First-principles data

When KIr₂F₁₁ in I4/mcm is calculated with r2SCAN meta-GGA, the atomic volume is 17.1 Å³/atom. When TbBiBr6 in C2 is calculated with r²SCAN+rVV10, the m*_DOS,h is 4.8 m₀, the effective valence band density of states (300 K) is 2.6e+20 cm⁻³ and the energy spacing of the two uppermost valence bands is 0.19 eV. When V₆NiGe in Pm-3 is calculated with r2SCAN meta-GGA, the bare intraband plasma frequency ħω_p is 3.24 eV, the lowest plasmon frequency is 19.90 eV, the LSPR quality factor −ε′/ε″ (λ = 633 nm) is 0.35, the solar absorptance at zero transmittance is 33 %, the visible light transmittance of a 10 nm film is 15 % and the mean interband ε″ (800–2500 nm) is 64. We ran r²SCAN shifted to the HSE06 gap+SOC on BiZr₃F₁₅ in P-1 and found that its absorption threshold for vertical transitions at α = 1 μm⁻¹ is 6.61 eV, its theoretical optical absorption onset relative to Eg is 0.05 eV, its absorption threshold for vertical transitions at α = 10 μm⁻¹ is 6.61 eV, its direct absorption coefficient at 589 nm is 0.00 per μm and its ideal solar conversion efficiency of a 0.5 micron thick PV cell without phonon-assisted absorption is 0.0 %. We ran r²SCAN+rVV10 on Cs₅Au₂HCl in Cmcm and found that its density of states at the Fermi level with spin-orbit coupling is 0.44 per eV per atom. We ran r2SCAN meta-GGA on Sr₃Mg₃Zn₈ in Immm and found that its real dielectric function ε1(633 nm) is -17 and its imaginary dielectric function ε2(633 nm) is 16. When Sr₃In₃Al₂ in Cmcm is calculated with r2SCAN meta-GGA, the absorption cross section per particle volume (C_abs/V) for a small sphere immersed in water, 400 to 700 nm is 13 μm²/μm³ and the absorption cross section per particle volume (C_abs/V) for a small sphere immersed in water, 700 to 1350 nm is 4.5 μm²/μm³. When C₁₆H₂₄Cl₄N₂Pd in C2 is calculated with r²SCAN+rVV10, the mean atoms-in-molecules (AIM) basin volume for N is 12.2 Å3, the mean atoms-in-molecules (AIM) basin volume for H is 5.9 Å3, the mean atoms-in-molecules (AIM) basin volume for Pd is 21.8 Å3, the mean atoms-in-molecules (AIM) basin volume for C is 10.8 Å3 and the mean atoms-in-molecules (AIM) basin volume for Cl is 29.9 Å3.